With r2SCAN+SOC, we obtain for WV₃C₄ (No. 25) (at the lattice parameters of WMo₃C₄) a calculated band gap of 0.00 eV. With AM05, we obtain for Cu2SiSe3 (Cc) a calculated band gap of 0.36 eV. Calculations on CoSn₂ (No. 140) (uniaxial [100] strain of +1.2%) with TM yield a calculated band gap of 0.00 eV. With HSE, we obtain for K₂AgIrH₆ (No. 164) a calculated band gap of 3.84 eV. Calculations on AgTaO3 (C2/m) (+1.6% biaxial strain in the (010) plane, other dimensions held) with HSE yield a calculated band gap of 3.20 eV. Calculations on rock-salt PbSe (biaxially strained by -2.4% in the (110) plane) with r²SCAN yield a calculated band gap of 0.33 eV. As measured, unstrained PbSe (rocksalt, Fm-3m) has a band gap of 0.26 eV (direct). Calculations on PtZnAg₂ (No. 187) with HSE yield a calculated band gap of 0.00 eV. With QSGW, we obtain for MgHgS₂ (No. 166) a calculated band gap of 3.54 eV. Calculations on Ti₆Nb₄CoPd (No. 139) (+1.5% biaxial strain parallel to (110), zero out-of-plane strain) with r²SCAN yield a calculated band gap of 0.00 eV. Calculations on InGa3Te3S (P3m1) (at 1.5 GPa) with rVV10 (remark: doubtful: the gap is so narrow that the bands may be crossed or inverted) yield a calculated band gap of 0.14 eV. Calculations on MgSc₃O (No. 221) (+1.5% shear, axes [110] and [001]) with DFT-LDA yield a calculated band gap of 0.00 eV. With OFR2, we obtain for CGe₂Si₅ (No. 156) (+1.5% shear, axes [11-20] and [1-100]) a calculated band gap of 0.00 eV. With HSE, we obtain for Al₃BN₂P₂ (No. 115) a calculated band gap of 1.13 eV. With HSE, we obtain for Ru₂Ga₃ (No. 139) (uniaxial [100] strain of +1.5%) a calculated band gap of 0.00 eV. Calculations on MgZnSSe (No. 115) (biaxially strained by +1% in the (001) plane) with r2SCAN+D4 yield a calculated band gap of 2.74 eV. Calculations on CaAl4O7 (C2/c) with GGA-PBEsol yield a calculated band gap of 4.10 eV.